Calculated properties

r²SCAN on r²SCAN+rVV10 geometries predicts that a freestanding (112)-oriented tetragonal HfO₂ (P42/nmc) thin film with a thickness of 8 cation layers (indexed with a = 3.6 Å, b = 3.6 Å, c = 5.2 Å, 3 × (O → 2 F) per 36 Å² surface cell on each side) (remark: not checked against measurements; it may have no barrier to the lower form; only metastable) has a surface energy σ (mean of both faces, relative to the crystal and free HF and H2O at 0 K) of -1.14 J m⁻², a total energy referenced to the monoclinic (P21/c) bulk crystal and isolated HF and H₂O at T = 0 K of -174.5 meV per cation and a magnitude of the vacuum-level offset between the two faces of 0.05 eV. one-shot HSE06 on r²SCAN+rVV10 orbitals and geometries gives a free-standing (100) film of 6 cation layers cut from non-polar orthorhombic (Pbcn) ZrO2 (indexed on a 5.0 × 5.6 × 5.2 Å cell, with 1 × (O replaced by NH) on each face per 29 Å² cell) (remark: not checked against measurements; the Pbcn crystal isn't quite a minimum; it may have no barrier to the lower form; only metastable) a surface energy σ (mean of both faces, relative to the crystal and free NH3 and H2O at 0 K) of 2.43 J m⁻² and a total energy referenced to the monoclinic (P21/c) bulk crystal and isolated NH₃ and H₂O at T = 0 K of 843.0 meV per cation. LDA on r²SCAN+rVV10 geometries gives a free-standing (010) film of 10 cation layers cut from β (C2/m) Ga2O3 (indexed on a 12.2 × 3.0 × 5.8 Å cell, at -2% biaxial strain, bare) (remark: not checked against measurements) a surface energy σ (mean of both faces, relative to the equally strained crystal) of 1.63 J m⁻² and an energy relative to the bulk β (C2/m) phase without strain of 341.5 meV per cation. PBEsol on r²SCAN+rVV10 geometries gives free-standing Al₂O₃(100) (θ parent phase, C2/m, thickness of 6 cation layers) (Cl-substituted ending, 1 times 2 Cl in place of one O, per face per 33 Å² cell, 2×1, hkl relative to a 11.8 Å × 2.9 Å × 5.6 Å cell) (remark: not checked against measurements) a surface energy σ (mean of both faces, relative to the crystal and free HCl and H2O at 0 K) of 0.98 J m⁻², a ΔE_f with respect to the bulk α (corundum, R-3c) phase and free HCl and H₂O at 0 K of 260.6 meV per cation, an energy of the bulk phase the film was cut from, relative to α (corundum, R-3c) of 94.7 meV per cation, a reaction energy relative to the bare film per O replaced by 2 Cl, consuming HCl and releasing H₂O (negative if favorable) of 0.505 eV and a magnitude of the vacuum-level offset between the two faces of 0.00 eV.